Computed values

(111) surface of silicon with one F atop every top-layer Si atom, etch step ClF3(g) → ClF (near the surface, with no covalent bond to it) + 2 F (together on the site's own Si), with the surface's Si-Si (the named bond) parted (the first reaction of ClF3 near the Si-Si back bond of (*Si)3SiF), A = 1.15 nm² per surface cell | r2SCAN+rVV10 (remark: a structure isn't fully relaxed) | r(F-Cl) at the TS, bond broken 2.03 angstrom | lower limit of the imaginary vibrational frequency at the transition state 228 cm⁻¹
α-MoO₃ (010), clean surface, etch step ClF3(g) → ClF2 (on 1 O) + F (on 1 Mo) (ClF3 breaking its Cl-F bond), A = 1.29 nm² per surface cell | r2SCAN+rVV10 (remark: the slab may be too thin) | r(F-Cl) at the TS, bond broken 2.04 angstrom | lower limit of the imaginary vibrational frequency at the transition state 22 cm⁻¹